Computed values

Ag$_4$TeO$_4$S in P2$_1$3, #198, lead-for-silver substitution (3-fold site), 1 out of 16 by r2SCAN+rVV10 → calculated widest band gap in the vicinity of the Fermi level 1.367 eV, calculated highest occupied to lowest unoccupied eigenvalue gap 0.000 eV